First-principles data

RuAl5 (No. 123); PET-OMat-S (machine-learned potential); heat of formation: -0.21 eV/atom
Ca3BeN2O (No. 123); LAK; heat of formation: -1.71 eV/atom
VHfS2Se2 (No. 12); rev-vdW-DF2; density of states N(E) averaged over approximately E_F ± 0.2 eV: 0.477 states/eV per atom; spin polarization near the Fermi level: 77.26 %; largest single-site spin moment (m_max): 1.081 μB
Ba2PtNiSb2 (No. 187); HSEsol; calculated band-gap energy: 0.00 eV
BaSrLaBiO6 (No. 8); GGA-PBEsol (remark: doubtful); hole eff. mass (directional harmonic avg.): 1.615 m0
Ti6CoS2 (No. 189); SevenNet-l3i5 (machine-learned potential); modulus of rigidity (Hill average): 40.30 GPa; E_Hill: 110.3 GPa; C11: 193.7 GPa; C12: 136.4 GPa; C13: 110.9 GPa; C33: 165.7 GPa
Ba2SrCaTe4 (P2/m); N12 (remark: without LO-TO splitting); ω_max(Γ): 158 cm^-1
P2SSe2 (No. 12), at 0.5 GPa; rev-vdW-DF2; calculated min. direct gap: 0.387 eV